| compound | symmetry | system | theory | result |
|---|---|---|---|---|
| Cu2ZnGeTe4 | I-4 | +1% biaxial strain in the (110) plane | PBEsol | strain energy 1.635 meV/atom; avg. in-plane stress (+ = tension) 0.997 GPa |
| InGeS3 | C2/m, no. 12 | -1% (001) biaxial strain | rVV10 | strain energy 0.825 meV/atom; avg. in-plane stress (+ = tension) -0.560 GPa |
| Ba3MoO6 | C2/m, no. 12 | +1% (010) biaxial strain | r2SCAN | strain energy 1.653 meV/atom; avg. in-plane stress (+ = tension) 1.547 GPa |
| InTe | R-3m, no. 166 | -2.4% biaxial (0001) strain at constant perpendicular cell length | r2SCAN+D3(BJ) | strain energy 9.970 meV/atom; avg. in-plane stress (+ = tension) -1.917 GPa |
| SnSi6C | Pm | -2.25% biaxial strain in the (100) plane, other dimensions held | HISS | strain energy 15.58 meV/atom; avg. in-plane stress (+ = tension) -6.796 GPa |
| Nb2FePtSn2 | I-42d, no. 122 | -3% (100) biaxial strain | r2SCAN | strain energy 32.38 meV/atom; avg. in-plane stress (+ = tension) -9.386 GPa |
| Cd3Zn3S2Se4 | P3m1, no. 156 | [1-100] axis strained by +1.6%, remaining dimensions unchanged | r2SCAN | strain energy 1.661 meV/atom; uniaxial stress (tension positive) 1.335 GPa |
| Sc2YAl2N5 | R3m, no. 160 | -1.5% (0001) biaxial strain | LDA | strain energy 8.149 meV/atom; avg. in-plane stress (+ = tension) -8.143 GPa |